r2SCAN predicts that Nb on Hf's site next to S on O's site in monoclinic HfO2 (space group P21/c) (charge +1, on the O site with 3 Hf at 2.04 to 2.14 Å, atom: Hf with 6 O at 2.03 to 2.25 Å and 1 S at 2.57 Å, 2.6 Å from the defect) has a Hf Bader charge q (ground state) of 2.59 e and a Bader charge difference Δq of Hf (defective minus pristine crystal) of -0.06 e.